First-principles data

| compound | space group | functional | calculated E_gap [eV] | observed |
|---|---|---|---|---|
| ditantalum silicide (Ta₂Si) | I4/mcm | r2SCAN+SOC | 0.0 | band gap 0 eV (metallic, no gap) |